With PBEsol, we obtain for Fe₈Ni₃Pt in P3̄m1 (+0.75% uniaxial strain along [0001]) a total magnetic moment per atom of 1.91 Bohr magnetons per atom.
Calculations on NaGdO2 in I41/amd with PBEsol yield a total magnetic moment per atom of 1.75 Bohr magnetons per atom.